Calculated properties

[r²SCAN] InGaZnO₄ in P2/m, Al(Zn) center, ordered cation arrangement, most stable geometry at each charge q (remark: not checked against measurements): relaxation volume in charge state +1 with the Fermi level at the valence band maximum = -2.5 Å3, relaxation volume in charge state +1 with the Fermi level at the conduction band minimum = 0.7 Å3, strain derivative of the defect formation energy, dE_f/dε, for biaxial tension in the (001) plane, q = +1, E_F at the VBM = 116 meV/%, slope of defect formation energy vs. tensile strain, uniaxial stress along [100], charge +1, Fermi level at the valence band edge = 35 meV/%
[transition-state theory with Eckart tunneling on PW6B95-D3(BJ)//ωB97X-D3(BJ)] the gas-phase ligand exchange TaBr5 + SiH2Cl2 → TaBr4Cl + SiH2BrCl (remark: not checked against measurements): log₁₀ of the second-order rate constant (cm³ molecule⁻¹ s⁻¹) in the infinite-pressure limit at 100 °C = -23.4, log₁₀ of the second-order rate constant (cm³ molecule⁻¹ s⁻¹) in the infinite-pressure limit at 200 °C = -21.6, log₁₀ of the second-order rate constant (cm³ molecule⁻¹ s⁻¹) in the infinite-pressure limit at 300 °C = -20.5, log₁₀ of the second-order rate constant (cm³ molecule⁻¹ s⁻¹) in the infinite-pressure limit at 400 °C = -19.6
[r2SCAN+rVV10] a 5-atom Mo cluster on W(110), lowest form found, unreacted with the surface (remark: this method missed its lab check): per-atom dissociation energy of the supported cluster into isolated adatoms = 0.27 eV, E_detach (one atom to an isolated adatom) = 0.24 eV, energy per atom relative to the bulk metal = 0.47 eV, binding energy per atom relative to free atoms (positive = bound) = 5.51 eV, fragmentation energy into adsorbed clusters of 3 and 2 atoms = 0.76 eV
[r2SCAN with HSE06 band edges] Cu2O in Pn-3m, In on Cu's site, in the growth that favours it most, with chemical potentials relative to the elements of -2.28 eV for In and 0 eV for Cu (remark: not converged with the cell's size; not checked against measurements): defect formation energy at the valence band maximum (q = +2) = 1.60 eV, defect formation energy at the valence band maximum (q = +1) = 1.80 eV, defect formation energy at the valence band maximum (q = 0) = 2.55 eV, energy of defect formation with the Fermi level at the gap centre = 2.55 eV
[ωB97X-D3(BJ)] gaseous AuF, name: gold monofluoride: Hirshfeld atomic charge of Au = 0.36 e, Hirshfeld atomic charge of F = -0.36 e
[r²SCAN] the Σ25 (710)[001] symmetric tilt grain boundary in fcc Rh: largest interstitial site radius, taken to the nearest atomic centre rather than the atom's surface = 2.33 Å
[r2SCAN on HSE06 geometries] m-HfO₂, N(O)–N(O) pair, charge +3, spin 1/2, on the O site with 3 Hf at a mean 2.08 Å and the O site with 3 Hf at a mean 2.08 Å, about C1 symmetry, nucleus: O with 4 Hf at 2.03 to 2.32 Å, 3.59 Å from the atom with the most spin (remark: in a test radical the isotropic part was over 25% off the all-electron value): ¹⁷O A_iso = -4.02 MHz, ¹⁷O anisotropic HFCC A_aniso (A∥ = A_iso + 2A_aniso) = -1.82 MHz
[CCSD(T)//ωB97X-D3(BJ)] gas-phase dissociative ionization e⁻ + GaH(NEtMe) → GaH + NEtMe⁺ (rearranged) + 2 e⁻ (remark: not checked against measurements): thermochemical threshold at 0 K = 6.89 eV
[transition-state theory with Eckart tunneling on ωB97M-V//ωB97X-D3(BJ)] the gas-phase oxidative addition Mo(CH2CHCH2)Cp(CO) + CH3OH → MoH(CH2CHCH2)(CH3O)Cp(CO) (remark: this method missed its lab check on rates; part of the path wasn't followed, so the barrier may be higher; may be far slower at low pressure): log₁₀ of the second-order rate constant (cm³ molecule⁻¹ s⁻¹) in the infinite-pressure limit at 100 °C = -17.7, log₁₀ of the second-order rate constant (cm³ molecule⁻¹ s⁻¹) in the infinite-pressure limit at 200 °C = -17.2, log₁₀ of the second-order rate constant (cm³ molecule⁻¹ s⁻¹) in the infinite-pressure limit at 300 °C = -16.8, log₁₀ of the second-order rate constant (cm³ molecule⁻¹ s⁻¹) in the infinite-pressure limit at 400 °C = -16.5
[RPBE//r2SCAN+rVV10] Si(111), with one H on each top Si atom, after replacing 7.8 H per nm² by F, reaction H(surface) + HF(g) → F(surface) + H2(g), 1.15 nm² cell (remark: r2SCAN+rVV10 missed its lab check on metals): cumulative average reaction energy up to this coverage, starting from zero = -0.79 eV, average reaction energy from 5.2 per nm² to this coverage = -0.74 eV
[r2SCAN+rVV10] fluorinated w-ZnO(0001) slab (bridging F: 5.6 nm⁻²) with 1.8 HF nm⁻² adsorbed, 1.08 nm² surface cell (remark: a rebuilt layer, which a real surface needn't reach; the polar slab has an unscreened field): Q_Bader (mean, before modification) of surface Zn that ends up bonded to 1 added F = 1.32 e, mean atoms-in-molecules (AIM) Bader charge after the modification for surface Zn having 1 added F in its coordination shell = 1.37 e, initial average length of the back bonds to fluorine and oxygen left intact by the modification, for surface zinc that binds 1 of the introduced fluorine atoms = 2.004 Å, average length of intact back bonds to F and O after modification, for surface Zn bonded to 1 added F = 2.026 Å
[r2SCAN + Boltzmann transport with a constant mean free path] W₂NiB₂ in Immm, r2SCAN-optimized geometry with lattice parameters a < b < c (remark: not checked against measurements): orbital magnetoresistance with the field perpendicular to the current (three-axis average, field × mean free path = 100 T nm) = 3.3 %, orbital magnetoresistance with the field perpendicular to the current (three-axis average, field × mean free path = 1000 T nm) = 79 %, longitudinal Lorentz-force magnetoresistance Δρ/ρ_0 (three-axis mean, B × mean free path = 100 T nm) = 1.5 %, longitudinal Lorentz-force magnetoresistance Δρ/ρ_0 (three-axis mean, B × mean free path = 1000 T nm) = 28 %
[HISS] single N-for-O substitution in an amorphous oxide with cation composition In:Ga:Zn = 2:1:3, on a fourfold O site with Zn (1.98, 2.02 Å) and In (2.07, 2.23 Å) neighbors in the pristine host, Fermi energy at the conduction band edge, with respect to ½N₂ and ½O₂ (remark: a learned potential made the glass; not checked against measurements, and a related check on crystals missed; a single hole may be bound too weakly; one site in one model): energy of formation for charge state 0 = 5.21 eV
[r²SCAN] β-Ga₂O₃ in C2/m, V(Ga) center, Ga site surrounded by 4 O atoms averaging 1.84 Å away, m_tot(q = -1) = 2 μB, m_tot(q = -2) = 1 μB, q = -2 not in its ground-state configuration (remark: one charge is never the lowest (negative U); the carrier changes its orbital on the way; the host also self-traps holes; from an extrapolated curve; such barriers missed their lab check, and real ones can be far lower): classical barrier for hole capture at charge state -2 (configuration-coordinate diagram) = 0.07 eV
[scalar-relativistic r2SCAN] W + W system (two neutral atoms in free space), energies in the center-of-mass system, classical scattering by the repulsive branch of the lowest state identified (remark: not checked against measurements): momentum-transport cross section for collisions at 100 eV = 4.92 Å², momentum-transport cross section for collisions at 300 eV = 3.43 Å², momentum-transport cross section for collisions at 1000 eV = 2.11 Å², momentum-transport cross section for collisions at 3000 eV = 1.26 Å²
[r2SCAN on r2SCAN+rVV10 geometries] densified amorphous SiO2, one He atom, at one cell's lowest site, centred 2.86 Å from the nearest atom of the undisturbed glass, closest contact He to O 2.87 Å (remark: not checked against measurements; the glass is a bond-switching model): E_sol (vs. free gas, < 0 if bound) = 0.02 eV
[HSE06-D3(BJ)//r2SCAN+rVV10] otherwise clean silicon (001)-(2×1) surface, reaction GeH3* → GeH2* + H* (decomposition of an adsorbed fragment; the group's H moves to a surface Si atom that is three or more bonds from its site, and its Ge atom bonds to a surface Si atom that is two bonds from its site) at the two atoms of one dimer (Ge-GeH3 and Ge-H), 2.36 nm² surface cell (remark: r2SCAN+rVV10 missed its lab check on barriers; a bare dimer is flat rather than buckled in some state; a lower path may exist; a spin crossing wasn't calculated; a structure isn't fully relaxed): activation energy = 0.70 eV, ΔE‡_rev = 1.45 eV
[scalar-relativistic LDA] pair of neutral Ar and Se atoms in vacuum, head-on impact, CM-frame energies, lowest electronic state obtained (remark: not checked against measurements): closest-approach distance at 1000 eV = 0.526 Å, closest-approach distance at 3000 eV = 0.3529 Å
[LAK on r2SCAN geometries] amorphous In-Zn oxide (In:Zn = 1:2), O atom (bonded to 2 In and 2 Zn at 1.98 to 2.52 Å), defect-free, quenched sample 1 (remark: such values missed their lab check; a learned potential made the glass): C_Q (e²qQ/h) of ¹⁷O = 2.69 MHz
[RPBE//rev-vdW-DF2] N₂H₄(ads) → 2 NH₂(ads) on Ir(111) with 13.6 preadsorbed F atoms per nm², surface cell area 1.03 nm² (remark: not checked against measurements): surface reaction energy ΔE, each adsorbate in its own cell = 0.28 eV
[ωB97M-V//ωB97X-D3(BJ)] gas-phase dissociative electron attachment e⁻ + Bi(vinyl) → Bi⁻ + C2H3 (remark: not checked against measurements): thermochemical threshold at 0 K = 1.04 eV
[scalar-relativistic r2SCAN] pair of neutral B and Si atoms in vacuum, interaction energy as a fraction of the bare internuclear repulsion, lowest state identified (remark: not checked against measurements): screening function φ(0.7 Å) = 0.0543, screening function φ(0.8 Å) = 0.0405, screening function φ(0.9 Å) = 0.0305, screening function φ(1 Å) = 0.0225, screening function φ(1.1 Å) = 0.0158, screening function φ(1.2 Å) = 0.0103
[r2SCAN with semicore states] amorphous In-Ga-Zn oxide (In:Ga:Zn = 3:1:1), In atom (bonded to 5 O at 2.07 to 2.16 Å), defect-free, quenched sample 1 (remark: such values missed their lab check, which had only other elements; a learned potential made the glass): ¹¹⁵In NMR quadrupolar coupling parameter C_Q = 184 MHz
[ωB97M-V//ωB97X-D3(BJ)] gaseous NiF(acac), name: (acetylacetonato)fluoronickel (remark: not checked against measurements): adiabatic electron affinity = 1.39 eV, vertical photodetachment energy of the anion = 1.71 eV
[r2SCAN+rVV10] Ba-substituted m-phase HfO₂ (P21/c) with a Ba cation fraction of 3.12% and a compensating O-vacancy fraction of 1.56%, epitaxially strained to the (001) plane of the polar phase at +2% biaxial strain, in its own lowest-energy orientation, single Hf₃₁BaO₆₃ SQS (remark: not checked against measurements): shortest axis of the pseudocubic unit cell = 5.119 Å, middle pseudocubic lattice parameter = 5.126 Å, longest pseudocubic lattice parameter = 5.358 Å
[r2SCAN+rVV10] polar orthorhombic (Pca21) Hf0.5Zr0.5O2 with Zn on 3.12% of the cation sites and compensating vacancies on 1.56% of the O sites, stress-free, one quasi-random Zr16Hf15ZnO63 cell: average QTAIM atomic charge of Zn = 1.37 e, average QTAIM atomic charge of Hf = 2.73 e, average QTAIM atomic charge of Zr = 2.69 e, average QTAIM atomic charge of O = -1.35 e
[transition-state theory on optB88-vdW//r2SCAN+rVV10] bare TiN(100), reaction [C2H6N]* + MoCp2H2 → H* + [C2H6N]MoH(C5H5)2 (MoCp2H2 = bis(cyclopentadienyl)dihydridomolybdenum) at a full inhibitor layer of bis(dimethylamino)dimethylsilane (bound by SiMe2(NMe2)2 → SiC4H12N* + C2H6N*; 1.1 per nm²), 1.78 nm² cell, gas at 10 Pa (remark: not checked against measurements; from a constrained structure, not a true saddle; its electronic state is in doubt; the true top may be higher; with estimated vibrations): log10 k_fwd (k_fwd in s⁻¹, adsorbed reactant) at 250 °C = -14.6
[HSE06 on r2SCAN geometries] non-crystalline In–Ga–Zn oxide with [In]:[Ga]:[Zn] = 2:2:1, In atom (bonded to 6 O; 3.87 Å from the defect) at interstitial H (charge -1; as H on metal; nearest metals In at 1.8 Å, In at 2.0 Å, Ga at 2.8 Å, In at 3.1 Å and Zn at 3.2 Å) (remark: such values missed their lab check, which had only other elements; a learned potential made the glass; usually not the lowest form at this charge): ¹¹⁵In NMR quadrupolar coupling parameter C_Q = 276 MHz
[r²SCAN] BAs in F-43m, perfect screw dislocation, Burgers vector 1/2⟨110⟩, line along ⟨110⟩, core structure: glide set, reconstructed with a double period, dipole array with cores 17 Å apart (remark: the same calculation in HSE06 missed its lab check): highest occupied level relative to the bulk VBM (bulk band gap 1.4 eV) = 0.13 eV, lowest unoccupied state above the bulk valence band maximum, for a bulk band gap of 1.4 eV = 0.82 eV
[LDA] polar orthorhombic (Pca21) HfO2 with La on 6.25% of the cation sites and compensating vacancies on 1.56% of the O sites, stress-free, one quasi-random Hf30La2O63 cell, uniform polarization reversal through the tetragonal structure (remark: the same calculation in r2SCAN+rVV10 missed its lab check; the tetragonal structure is distorted; real films switch at far lower fields): ideal coercive field from the steepest point of the switching energy profile, forward = 20.5 MV/cm, intrinsic E_c from the steepest slope of the path (backward) = 12.7 MV/cm
[PBEsol ΔSCF on r2SCAN+rVV10 geometries] clean RuAl(110) surface, surface Al atom (bonded to 6 Ru and 3 Al, and to O of the adsorbate; level with the adsorbate-free surface's top heavy atom) beside reacted N2O (split into N2 (on Ru) and O (on Al and Ru)), adsorbed at a surface density of 1.00 × 10¹⁴ per cm² (remark: its lab check passed, but had no case like this; other products may be lower): XPS chemical shift of Al 2p3/2 from the substrate component = 0.44 eV
[transition-state theory on rev-vdW-DF2//r2SCAN+rVV10 (no better than guessing on published processes)] bare W(110) versus amorphous SiO2 with 4.1 OH per nm², initial uptake of tricarbonyl(trimethylenemethane)ruthenium after the inhibitor acetic acid (100 Pa; a layer with a one-molecule gap in each cell wherever it stays), precursor at 10 Pa (remark: this method missed its lab check on sticking probabilities; first steps on ideal surfaces, not a film's selectivity; one patch of a glass that a learned potential made; the limits are for a further step that takes 1 s or no time; the reference surface relaxed to a lower form; the slab has a lower form; this approach missed its lab check on selectivity; uptake on W(110) is rough): lower limit of log10 r_uptake(W(110)) − log10 r_uptake(SiO₂) at 150 °C = -16.4, upper limit of log10 of the uptake rate on W(110) over that on SiO₂ at 150 °C = -14.9